We ran optB88-vdW//r²SCAN+rVV10 on the reaction Hf(NMe2)4 → C8H23HfN4* + H* (by C-H scission; Hf(NMe2)4 = tetrakis(dimethylamido)hafnium) at a full inhibitor layer of (dimethylamino)trimethylsilane (bound by SiMe3(NMe2) → SiC5H14N* + ½ H2; 2.0 per nm²), less one molecule per cell, on pristine Mo(110) (A = 1.54 nm² per cell) (remark: not checked against measurements) and found that its E(adsorbed products) − E(separated reactants) is -2.47 eV.
We ran rev-vdW-DF2//r²SCAN+rVV10 on the reaction HfI4 → HfI3* + I* at a full inhibitor layer of butanal (bound by butanal → C4H7O* + ½ H2; 3.8 per nm²) on pristine Ru(0001) (A = 1.57 nm² per cell) (remark: not checked against measurements; the inhibitors move aside, over an unknown barrier) and found that its E(adsorbed products) − E(separated reactants) is -2.19 eV.